bare Ru(0001), reaction [C5H9O2]* + Hf(NMe2)4 → NMe2* + [C5H9O2]Hf(NMe2)3* (Hf(NMe2)4 = tetrakis(dimethylamido)hafnium) at a full inhibitor layer of pivalic acid (bound by tBuCOOH → C5H9O2* + ½ H2; 3.8 per nm²), 1.57 nm² cell, gas at 10 Pa; transition-state theory on r2SCAN+rVV10 (remark: not checked against measurements; with estimated vibrations); log10 of the frequency factor for reaction of the adsorbed molecule in s⁻¹ at 250 °C 8.6; common logarithm of the forward reaction rate coefficient (per second, from the adsorbed state) at 250 °C -10.8
amorphous SiO2 with 4.1 OH per nm², reaction [C2H3O2]* + Mo(CO)6 → [C2H3O2]Mo(CO)5* + CO at a full inhibitor layer of acetic acid (bound by AcOH + OH* → C2H3O2* + H2O; 3.4 per nm²), less one molecule per cell,, 1.45 nm² cell, gas at 10 Pa; transition-state theory on r2SCAN+rVV10 (remark: not checked against measurements; one patch of a glass that a learned potential made; the slab has a lower form; with estimated vibrations); log10 of the frequency factor for reaction of the adsorbed molecule in s⁻¹ at 250 °C 13.4; common logarithm of the forward reaction rate coefficient (per second, from the adsorbed state) at 250 °C -0.7
bare TiN(100), reaction RuCp2 → C10H9Ru* + H* (by C-H scission, with the H going to the surface's N; RuCp2 = bis(cyclopentadienyl)ruthenium) at a full inhibitor layer of butylphosphonic acid (bound by BuPO3H2 → PC4H10O3* + ½ H2; 5.6 per nm²), less one molecule per cell,, 1.78 nm² cell, gas at 10 Pa; transition-state theory on r2SCAN+rVV10 (remark: not checked against measurements; a structure isn't fully relaxed; from a constrained structure, not a true saddle; with estimated vibrations); log10 of the frequency factor for reaction of the adsorbed molecule in s⁻¹ at 250 °C 12.8; common logarithm of the forward reaction rate coefficient (per second, from the adsorbed state) at 250 °C -33.5
clean (110) surface of tungsten, reaction AlMe2(OiPr) → AlMe(OiPr)* + Me* (AlMe2(OiPr) = isopropoxodimethylaluminium) at a full inhibitor layer of acetic acid (bound by AcOH → C2H3O2* + ½ H2; 7.4 per nm²), lateral cell area 1.48 nm², under 10 Pa of gas; transition-state theory on r2SCAN+rVV10 (remark: not checked against measurements; from a constrained structure, not a true saddle; the inhibitors move aside, over an unknown barrier; with estimated vibrations); log10 of the frequency factor for reaction of the adsorbed molecule in s⁻¹ at 250 °C 13.1; common logarithm of the forward reaction rate coefficient (per second, from the adsorbed state) at 250 °C -52.5
clean (111) surface of copper, reaction [C4H9S]* + Ru(dmbd)(CO)3 → [C4H9S]Ru(dmbd)(CO)2* + CO (Ru(dmbd)(CO)3 = tricarbonyl(2,3-dimethylbutadiene)ruthenium) at a full inhibitor layer of butanethiol (bound by BuSH → C4H9S* + ½ H2; 6.1 per nm²), lateral cell area 1.48 nm², under 10 Pa of gas; transition-state theory on r2SCAN+rVV10 (remark: not checked against measurements; from a constrained structure, not a true saddle; with estimated vibrations); log10 of the frequency factor for reaction of the adsorbed molecule in s⁻¹ at 250 °C 11.1; common logarithm of the forward reaction rate coefficient (per second, from the adsorbed state) at 250 °C -61.8
β-Si3N4(0001) with 6.0 OH/nm² and 6.0 NH/nm², reaction O-[C4H12NSi]* + HfCl4 → O-HfCl3* + [C4H12NSi]Cl at a full inhibitor layer of bis(dimethylamino)dimethylsilane (bound by SiMe2(NMe2)2 + H* → SiC4H12N* + C2H7N; 2.0 per nm²), less one molecule per cell,, lateral cell area 1.50 nm², under 10 Pa of gas; transition-state theory on r2SCAN+rVV10 (remark: not checked against measurements; the slab has a lower form; with estimated vibrations); log10 of the frequency factor for reaction of the adsorbed molecule in s⁻¹ at 250 °C 13.1; common logarithm of the forward reaction rate coefficient (per second, from the adsorbed state) at 250 °C -22.4
amorphous Al2O3 with 7.2 OH per nm², reaction [C2F3O2]* + MoCl5 → Cl* + [C2F3O2]MoCl4* at a full inhibitor layer of CF3COOH (bound by CF3COOH + OH* → C2O2F3* + H2O; 3.6 per nm²), less one molecule per cell,, 1.11 nm² cell, gas at 10 Pa; transition-state theory on r2SCAN+rVV10 (remark: not checked against measurements; from a constrained structure, not a true saddle; one patch of a glass that a learned potential made; the slab has a lower form; the top lies beyond the product, and no barrier on the way was located; with estimated vibrations); log10 of the frequency factor for reaction of the adsorbed molecule in s⁻¹ at 400 °C 13.2
a-HfO2 (6.7 OH/nm²), reaction O-[C4H12NSi]* + Hf(MeCp)2Me2 → O-Hf(MeCp)2Me* + [C4H12NSi]Me (Hf(MeCp)2Me2 = dimethylbis(methylcyclopentadienyl)hafnium) at a full inhibitor layer of bis(dimethylamino)dimethylsilane (bound by SiMe2(NMe2)2 + H* → SiC4H12N* + C2H7N; 1.7 per nm²), lateral cell area 1.19 nm², under 10 Pa of gas; transition-state theory on r2SCAN+rVV10 (remark: not checked against measurements; crowded by its periodic images; from a constrained structure, not a true saddle; one patch of a glass that a learned potential made; other bonds change too; with estimated vibrations); log10 of the frequency factor for reaction of the adsorbed molecule in s⁻¹ at 250 °C 11.3; common logarithm of the forward reaction rate coefficient (per second, from the adsorbed state) at 250 °C -23.9
hydroxylated monoclinic ZrO2(-111), with 4.5 bridging OH per nm², reaction [C4H8O]H* + Hf(NMe2)4 → [C4H8O]Hf(NMe2)3* + HNMe2 (Hf(NMe2)4 = tetrakis(dimethylamido)hafnium) at a full inhibitor layer of butanal (bound by butanal + H* → C4H9O*; 3.0 per nm²), less one molecule per cell,, 1.33 nm² cell, gas at 10 Pa; transition-state theory on r2SCAN+rVV10 (remark: not checked against measurements; an unconfirmed saddle; with estimated vibrations); log10 of the frequency factor for reaction of the adsorbed molecule in s⁻¹ at 250 °C 13.1; common logarithm of the forward reaction rate coefficient (per second, from the adsorbed state) at 250 °C 1.8